Computed values

formula & symmetry & system & method & remark & result & observed \\
\hline
ordered Sr$_{0.8}$Ba$_{0.2}$S & #139 & - & MS2 & - & harmonic average of the effective mass of holes over crystal directions 0.590 m₀ & - \\
YGaB2O6 & R-3 & - & r2SCAN & - & harmonic average of the effective mass of holes over crystal directions 2.191 m₀ & - \\
Bi$_{2}$Te$_{3}$O$_{10}$ & #15 & - & PBEsol & doubtful & harmonic average of the effective mass of holes over crystal directions 1.494 m₀ & - \\
SrLi$_{2}$Se$_{2}$ & #15 & - & r2SCAN & - & harmonic average of the effective mass of holes over crystal directions 0.603 m₀ & - \\
Pb$_{3}$CdS$_{2}$Se$_{2}$ & #160 & -1.5% biaxial strain in the (11-20) plane & vdW-DF-cx & - & harmonic average of the effective mass of holes over crystal directions 0.245 m₀; ΔE vs. the undeformed cell 3.413 meV per atom; average in-plane stress (σ$_{xx}$ + σ$_{yy}$)/2 (tensile > 0) -1.433 GPa & - \\
rubidium bromide (RbBr) & #160 & on the lattice of RbCl & LDA & - & harmonic average of the effective mass of holes over crystal directions 0.931 m₀ & - \\
sodium disulfide (NaS) & #64 & - & WC & doubtful & harmonic average of the effective mass of holes over crystal directions 1.478 m₀ & - \\
AgGa$_{2}$S$_{3}$Br & #8 & - & LDA & doubtful & harmonic average of the effective mass of holes over crystal directions 1.045 m₀ & - \\
C$_{3}$H$_{5}$N$_{9}$ & #2 & -2% biaxial strain in the (001) plane & r2SCAN & - & harmonic average of the effective mass of holes over crystal directions 5.408 m₀ & - \\
ordered Zn$_{0.8}$Hg$_{0.2}$Se$_{0.2}$Te$_{0.8}$ & #1 & +0.8% biaxial strain in the (001) plane & PBEsol & - & harmonic average of the effective mass of holes over crystal directions 0.128 m₀; ΔE vs. the undeformed cell 0.781 meV per atom; average in-plane stress (σ$_{xx}$ + σ$_{yy}$)/2 (tensile > 0) 0.609 GPa & - \\
In$_{2}$Ge$_{2}$O$_{5}$ & #164 & - & r2SCAN & - & harmonic average of the effective mass of holes over crystal directions 1.212 m₀; median optical transition energy E$_{med}$ 4.592 eV & - \\
PbTiO3 & Amm2 & - & WC & - & harmonic average of the effective mass of holes over crystal directions 0.454 m₀ & - \\
ordered Ga$_{0.4}$Sc$_{0.6}$N & #12 & +1% biaxial strain in the (010) plane & PBEsol & - & harmonic average of the effective mass of holes over crystal directions 0.465 m₀; ΔE vs. the undeformed cell 2.430 meV per atom; average in-plane stress (σ$_{xx}$ + σ$_{yy}$)/2 (tensile > 0) 3.910 GPa & - \\
LiAuH$_{2}$S$_{2}$ & #6 & at 9 GPa & PBEsol & - & harmonic average of the effective mass of holes over crystal directions 0.290 m₀ & - \\
Al$_{6}$Ge$_{5}$ & #167 & - & vdW-DF-cx & - & harmonic average of the effective mass of holes over crystal directions 0.295 m₀ & - \\
Nb$_{2}$CoIrSi$_{2}$ & #115 & - & r2SCAN & - & harmonic average of the effective mass of holes over crystal directions 0.453 m₀ & - \\
Li$_{5}$HF$_{4}$ & #166 & +4.5% biaxial strain in the (0001) plane, other dimensions held & SG4 & - & harmonic average of the effective mass of holes over crystal directions 1.547 m₀; ΔE vs. the undeformed cell 12.80 meV per atom; average in-plane stress (σ$_{xx}$ + σ$_{yy}$)/2 (tensile > 0) 6.006 GPa & - \\
delafossite ScCuO$_{2}$ & #166 & +3% biaxial strain in the (0001) plane & PBEsol & doubtful & harmonic average of the effective mass of holes over crystal directions 0.948 m₀ & - \\
In$_{3}$GaAl$_{3}$P$_{7}$ & #160 & +1% biaxial strain in the (0001) plane & PBEsol & - & harmonic average of the effective mass of holes over crystal directions 0.269 m₀; ΔE vs. the undeformed cell 2.170 meV per atom; average in-plane stress (σ$_{xx}$ + σ$_{yy}$)/2 (tensile > 0) 1.569 GPa & - \\
SrPb3Po4 & Pm-3m & - & vdW-DF-C09 & - & harmonic average of the effective mass of holes over crystal directions 0.147 m₀; shear modulus (VRH average) 22.57 GPa; isotropic Young's modulus in the Voigt–Reuss–Hill (VRH) scheme 57.00 GPa; elastic stiffness coefficient c$_{11}$ 114.5 GPa; elastic stiffness coefficient c$_{12}$ 2.81 GPa & - \\
AgBiF$_{4}$ & #31 & - & r2SCAN & doubtful & harmonic average of the effective mass of holes over crystal directions 5.531 m₀ & - \\
Bi2Se3 & P31c & - & r²SCAN+rVV10 & doubtful & harmonic average of the effective mass of holes over crystal directions 0.542 m₀ & Bi2Se3 (R-3m): hole mass 0.25 m_e (1e+19 carriers per cm³, density-of-states, p-type, approximate) \\
ordered LiSn$_{0.5}$Ge$_{0.5}$Se$_{2}$ & #121 & - & PBEsol & - & harmonic average of the effective mass of holes over crystal directions 0.472 m₀ & - \\
C$_{6}$H$_{8}$Al$_{2}$O$_{4}$ & #2 & - & HSE06+D3(BJ) & doubtful & harmonic average of the effective mass of holes over crystal directions 1.153 m₀ & - \\